Calculated properties

Crystal & Symmetry & Case & Functional & Remark & Result \\
\hline
polar o-phase (Pca21) HfO2 (001) film with 6 layers of metal ions and vacuum on both sides & - & polar axis c, 1×2 cell, with 2 × (OH⁻ added on the positive face and H⁺ added on the negative face), doped with 1 N for O and 1 F for O per 52 Å² cell, dopants in the outermost cation layer at the polarization's positive face & r2SCAN+rVV10 & not checked against measurements; includes a lasting rearrangement of the host; sensitive to the arrangement of H; the k-mesh can miss a band edge & electron affinity (polarization's positive face) 2.16 eV; electron affinity (polarization's negative face) 1.64 eV \\
hydroxylated bixbyite Y2O3(111) substrate with 3.1 × 10¹⁴ bridging OH groups/cm² & - & reacted HCOOH (split into CHO2 (on Y) and H (on O)), surface coverage 0.52 nm⁻² & r2SCAN on r2SCAN+rVV10 geometries & other products may be lower & shift of the vacuum level by the adsorbate (relative to the adsorbate-free surface) 0.07 eV \\
AlAs (aluminium arsenide) & - & S in an interstitial position, in the lowest-energy configuration along its migration path & r2SCAN meta-GGA & not checked against measurements & relaxation volume (charge 0) 21.0 Å³ \\
clean Ge(001)-(2×1) apart from the reaction site & - & reaction CH3* + H* → CH4(g) (recombinative desorption) at neighbouring atoms of two dimers in one row (Ge-CH3 and Ge-H), slab model with a 2.56 nm² lateral cell & transition-state theory on HSE06-D3(BJ)//r2SCAN+rVV10 & r2SCAN+rVV10 missed its lab check on barriers & log10 of the rate constant of crossing the barrier in s⁻¹ (300 °C) -10.3; log10 of the rate constant of crossing the barrier in s⁻¹ (400 °C) -6.8; log10 of the rate constant of crossing the barrier in s⁻¹ (500 °C) -4.2 \\
Al2Sc & Fd-3m & free-standing 1.07 nm thick (100) film, 11 atomic layers, both faces Al-terminated, 300 K, current along the more conductive in-plane <110> axis & r2SCAN meta-GGA & not checked against measurements & ballistic conductance per width (Fermi level shifted by -0.2 eV) 4.68 G₀/nm; ballistic conductance per width (Fermi level shifted by -0.1 eV) 5.10 G₀/nm; ballistic conductance per width (Fermi level shifted by +0.1 eV) 5.13 G₀/nm; ballistic conductance per width (Fermi level shifted by +0.2 eV) 5.85 G₀/nm \\
I2 adsorbed on Ni/Si-terminated NiSi(111) precovered with 13.0 O per nm² & - & 1.16 nm² cell & rev-vdW-DF2 & the surface itself rearranges; the layer rearranges into a lower form than its reference; an adsorbed state may be short-lived; the layer has a lower arrangement that the search missed; may include a further rebuilding of the surface & net Bader charge on the adsorbate 0.21 e; work function change on adsorption -0.44 eV; highest harmonic wavenumber of the adsorbate 191 cm-1 \\
Mo(110) with one threefold-site O atom per two top-layer Mo atoms (2×1 periodicity) & - & O atom (in C9H21O3Ti; bonded to C and Ti; one of 2 alike) of reacted Ti(OiPr)4 (split into C9H21O3Ti (on Mo and O) and C3H7O (on Mo)), surface coverage 0.55 nm⁻² & r2SCAN ΔSCF on r2SCAN+rVV10 geometries & not checked against measurements; other products may be lower & core-level O 1s binding-energy shift (relative to O bonded to C and Ti in gaseous Ti(OiPr)4, after adding the adsorbate-free surface's work function) -0.31 eV; initial-state part of the O 1s shift (relative to O bonded to C and Ti in gaseous Ti(OiPr)4, after adding the adsorbate-free surface's work function) 1.54 eV; final-state (screening) part of the O 1s shift (relative to O bonded to C and Ti in gaseous Ti(OiPr)4, after adding the adsorbate-free surface's work function) -1.85 eV \\
F/AlN(0001) at θ = 0.75 F per surface Al & - & surface Al atom (bonded to 3 N, and to C of the adsorbate; 1.9 Å below the adsorbate-free surface's top heavy atom) beside intact adsorbed SiMe3(NMe2), surface coverage 1.00 nm⁻² & r2SCAN on r2SCAN+rVV10 geometries & the slab has an unscreened polarization field; a bond of the surface opens & Bader charge of Al (ground state) 2.40 e; Bader charge of Al (with the core hole, counting its charge) 2.61 e \\
single F atom with free-standing graphene containing a 21.8° tilt boundary of 5- and 7-membered rings & - & - & RPBE-D3(0) on r2SCAN+rVV10 geometries & barely checked against measurements & binding energy (at its deepest site, against the free atom, positive if bound) 2.22 eV; energy relative to ½ F2 (at its deepest site) -1.24 eV; energy relative to an adatom on the pristine sheet (at its deepest site) -0.68 eV \\
Si(100)-(2×1), with one H on each dimer atom & - & band of the C-C stretch of CH3 bonded to C (mixed with the rock of CH3 bonded to C; the highest in wavenumber of 3 such; one mode per cell) at the reacting site after the step Si-H* + Hf(NEtMe)4 → Si-Hf(NEtMe)3* + HNEtMe, 1.2 nm² cell & r2SCAN+rVV10 & the product may have lower forms & mean length of the stretching bonds 1.526 Å; Cartesian force constant between the bond's two atoms (along the bond) 17.5 eV/Å²; share of the named motion in the band 33 % \\
elementary step Si2Cl6* → SiCl2SiCl3* + Cl* on CoSi(100) (Co/Si termination, CH2CHCH2 precoverage 2.6 nm⁻²) & - & slab area 1.17 × 10⁻¹⁴ cm² per cell & optB88-vdW//rev-vdW-DF2 & the same calculation in rev-vdW-DF2 missed its lab check on clean surfaces' barriers & energy of the transition state relative to the gas-phase reactant -1.42 eV; energy of the transition state less that on the clean surface, both relative to the gas 0.24 eV \\
Mo3Si (trimolybdenum silicide) & #223 & Cr3Si-type crystal, [100] tensile test, cell otherwise free to relax & r2SCAN meta-GGA & this method missed its lab check; in r2SCAN an instability sets in before the peak & ideal tensile strength (first peak of the true stress) 39.9 GPa; ratio of the ideal strength to the Young's modulus 0.094 \\
amorphous In-Ga-Zn oxide (In:Ga:Zn = 2:1:2) & - & O atom (bonded to 1 In, 1 Ga and 2 Zn; 3.09 Å from the defect) at an O vacancy holding one H (charge -1; as H on metal; the missing O was bonded to 2 In and 1 Ga; nearest metals Ga at 1.6 Å, In at 1.6 Å, In at 2.8 Å, Ga at 3.2 Å and Zn at 3.5 Å) & r2SCAN meta-GGA & not checked against measurements; a learned potential made the glass; it may ionize in a larger cell; metals trap two of the electrons, and in HSE06 such forms are almost never as stable as charge +1; without the cell's charged background, about 0.2 eV higher per unit of positive charge; with the core hole its sign may differ & initial-state O 1s binding-energy shift (relative to its element's mean in the defect-free film) 0.36 eV; initial-state O 1s binding-energy shift (relative to the same atom without the defect) -0.12 eV \\
boron atom adsorbed on the (10-10) surface of ruthenium & - & B coverage 1.4 atoms/nm², lowest-energy site & BEEF-vdW on rescaled rev-vdW-DF2 geometries & the same calculation in rev-vdW-DF2 missed its lab check on pure metals & adsorption energy (B taken from gaseous BH3 minus 3/2 H2, negative if exothermic) -1.10 eV \\
isolated W adatom on Pd(111) at an A step (square microfacet) & - & - & RPBE & the same calculation in r2SCAN+rVV10 missed its lab check on barriers; the adatom is metastable, as it's lower once it enters or rearranges the surface; the slab's magnetism may be an artefact & hopping barrier along the step's foot 0.928 eV \\
V2AlC (vanadium aluminium carbide) & #194 & vacancy-mediated Zr diffusion, substitutional on the Al site, paired with V_Al & PBEsol on r2SCAN geometries & not checked against measurements & solute-vacancy binding energy (positive if they attract) 0.02 eV \\